Calculated properties

compound, symmetry, theory, remark, result
CaLaNi2As2, P-3m1, DFT (r2SCAN), -, number of 5d electrons per lanthanum atom in filled states 2.1; number of 4f electrons per lanthanum atom in filled states 0.2; mean energy of the filled lanthanum 4f states measured from the Fermi level -1.61 eV; number of 3d electrons per nickel atom in filled states 9.0; mean energy of the filled nickel 3d states measured from the Fermi level -1.50 eV; number of 4s electrons per arsenic atom in filled states 1.6
cubic Laves phase CaIr2, -, DFT (r2SCAN), -, Ca 3d projected DOS at the Fermi level (states/eV per Ca atom) 0.077; Ir 5d projected DOS at the Fermi level (states/eV per Ir atom) 0.81
MgCoRuSn, F-43m, DFT (r2SCAN), -, net magnetization 0.0 μB per atom
Li6Sn2O7, P-1, DFT (r2SCAN), -, splitting of the top two valence bands 0.01 eV
AcAgSeS, R-3m, r²SCAN+rVV10, -, splitting of the top two valence bands 0.00 eV
K3GeSe3, C2/m, r²SCAN+rVV10, -, CBM effective mass 0.67 m_0
W3MoTe2Se6, P3m1, r²SCAN+rVV10, -, Pugh ratio (K/G) 1.35; longitudinal acoustic velocity 3.34 km/s; shear sound velocity 2.04 km/s; mean sound velocity vm 2.25 km/s; Debye characteristic temperature 240 K; minimum lattice thermal conductivity 0.53 W m-1 K-1
Cs2NaPO4, P2_1/m, r²SCAN+SOC, -, Eg (r2SCAN+SOC) 5.32 eV
CsTl2Br4, Cmcm, r²SCAN+rVV10, -, main component Vzz of the EFG tensor at Cs 2.26 ×10²¹ V/m²; asymmetry parameter of the electric field gradient at Cs 0.15; abs(CQ) for Cs 0.187 MHz; highest NQR transition frequency for Cs 0.040 MHz; main component Vzz of the EFG tensor at Tl -10.0 ×10²¹ V/m²; asymmetry parameter of the electric field gradient at Tl 0.68
Pd5TlTe, P4/mmm, DFT (r2SCAN), -, imaginary part of the interband dielectric function at 0.5 eV 69; imaginary part of the interband dielectric function at 0.75 eV 47; imaginary part of the interband dielectric function at 1 eV 35; imaginary part of the interband dielectric function at 1.25 eV 34; imaginary part of the interband dielectric function at 1.5 eV 39; imaginary part of the interband dielectric function at 2 eV 21
Li2Ag3PuO6, C2/m, hybrid DFT (HSE06), -, "calculated smallest direct band-gap energy Eg,dir 1.78 eV"
La2RhB10, Pbam, DFT (r2SCAN), -, V/N 11 Å3/atom
MgNbNi4, F-43m, DFT (r2SCAN), -, imaginary part of the interband dielectric function at 3 eV 18; imaginary part of the interband dielectric function at 5 eV 7.4
arsenic oxychloride, P2_1/c, r²SCAN+rVV10, -, NN As–O separation 1.78 angstrom; NN As–Cl separation 2.25 angstrom
Y5AgAl4, P4/mmm, DFT (r2SCAN), -, real permittivity ε′ at 633 nm -1.5; absorptive part ε2 of the complex permittivity for 633 nm light 28
Zr5InSi3, P6_3/mcm, DFT (r2SCAN), "metallic, and in good metals electrons carry most of the heat", Pugh ratio (K/G) 2.67; longitudinal acoustic velocity 5.46 km/s; shear sound velocity 2.73 km/s; mean sound velocity vm 3.06 km/s; Debye characteristic temperature 340 K; minimum lattice thermal conductivity 0.85 W m-1 K-1